First-principles data

formula, space group, case, functional, remark, result
monoclinic BeV₂O₆, C2, "neutral native vanadium interstitial, 36-atom supercell", HSE06, -, calculated maximum gap around the Fermi energy 2.292 eV; calculated E_LUMO − E_HOMO 2.292 eV; total spin moment ms of the cell 5 Bohr magnetons
monoclinic HfTiGe₂O₈, Cm, "N at the O position (site 4 of 8), substitution level 1/24", PBEsol, doubtful, calculated maximum gap around the Fermi energy 1.570 eV